Calculated properties

compound  case  functional  remark  result
α-Al<sub>2</sub>O<sub>3</sub>  nearest-neighbor Ga<sub>Al</sub>–V<sub>O</sub> pair, charge -2, atom: Al with 5 O at 1.87 to 2.11 Å and 1 Ga at 2.33 Å, 2.3 Å from the defect  DFT (r2SCAN)  -  QTAIM atomic charge of Al in the ground state 2.31 e; change in Al Bader charge relative to the perfect crystal -0.21 e
TaN(001)/a-Al<sub>2</sub>O<sub>3</sub>/TaN(001) (+4.8 O/nm²)  Al atom (bonded to 1 F at 1.71 Å and 3 O at 1.75 to 1.79 Å; bonded to the added F; 3.5 Å into the amorphous Al2O3 from the electrode's outer plane) at interstitial F (2.0 Å into the amorphous Al2O3 from the electrode's outer plane) in a stack  DFT (r2SCAN)  one small model of the interface; the stack has a lower, rebuilt form  aluminum net charge from Bader partitioning of the ground-state density 2.59 e; electron gain on the core-hole atom in bands within about 1 eV of the Fermi level 0.01